At the HISS level, an O vacancy near the interface of amorphous SiO2 on amorphous InGaZnO4 (model 2) (0.4 Å into the amorphous SiO2 from interface 1, at a site bonded to 2 In + 1 Si) (remark: one site in one model; a metastable level in HSE06; includes a wider rearrangement of the stack; the same calculation in HSE06 missed its lab check) shows a (+2/+1) charge transition level above the VBM of amorphous InGaZnO₄ of 2.26 eV and a (+1/0) charge transition level above the VBM of amorphous InGaZnO₄ of 1.96 eV.
At the HSE06 level, an O vacancy next to 2 substitutional N on 2 neighboring O sites, near the interface of amorphous Al₂O₃ on amorphous InGaZnO₄ (a-InGaZnO₄ side of interface 2, d = 0.7 Å) (remark: one site in one model; one charge is only metastable; the glass itself may hold the carrier; the defect moves or rebonds away from this site; includes a wider rearrangement of the stack; this method missed its lab check) shows a (0/-2) charge transition level above the VBM of amorphous InGaZnO₄ of 3.15 eV.